DFT results

Crystal; Space group; Case; Theory; Remark; Shortest Si–C bond in the Si dislocation core [Å]; Largest Si–C bond distance at the Si core [Å]; Length of the Si-Si bond at the Si dislocation core [Å]
cubic silicon carbide (SiC); F-43m, #216; 30° partial dislocation of Shockley type, Burgers vector 1/6⟨112⟩, line along ⟨110⟩, glide plane (111), core structure: glide set, with its core atoms paired along the line, dipole array with cores 15 Å apart; r²SCAN; not checked against measurements; 1.84; 2.00; 2.37